atomic Nb surface species on the Si-terminated (10-12) face of NbSi2 was studied in rev-vdW-DF2 (remark: the surface itself rearranges), where its nearest-neighbour Nb_ads–Si_surf distance equals 2.35 Å and its shortest Nb(adsorbate)–Nb(surface) bond length equals 2.77 Å.